Simulation summary

We ran DFT (r2SCAN) on Ac2OH4 in #166 and found that its elastic Debye temperature is 281.1 K.
When Ag2HgSiSe2Te2 in #6 (-3.6% axial strain in the [001] direction) is calculated with DFT (PBEsol), the volume is 27.3 Å³ per atom.
We ran r²SCAN+rVV10 on SrCaSCl2 in #10 and found that its hole mass (harmonic mean over directions) is 1.140 m_e.
When LiCoCl3 in #36 (spin polarization neglected) is calculated with r²SCAN+rVV10, the theoretical band gap is 0.00 eV.
We ran HSE06+D3(BJ) on C2H12F6N2Si in C2/c and found that its lowest optical phonon at the zone centre (negative if imaginary) is 10.03 cm⁻¹.
When Mg2ZnSe2Te in #36 is calculated with hybrid DFT (HSE06), the formation energy is -1.11 eV per atom.
When Nb2MoS2Se4 in #156 is calculated with r²SCAN+rVV10, the formation energy is -0.95 eV per atom.
When PtWS4 in #166 is calculated with DFT (LDA) (remark: doubtful: it includes the strain energy of another functional's geometry), the formation energy is -0.62 eV per atom.
When TiTaMoCo in #216 is calculated with DFT (PBEsol), the bulk modulus is 218 GPa.
We ran PET-OMat-S (machine-learned potential) on Ta8V in #139 and found that its bulk modulus is 186 GPa.
We ran DFT (PBEsol) on Rh5Pt in #123 (constrained to the Rh5Co lattice) and found that its density of states within about 0.4 eV of the Fermi level is 1.306 states/eV per atom.
We ran PET-MAD-S 1.6 (machine-learned potential) on LaKF4 in #123 and found that its volume is 17.1 Å³ per atom.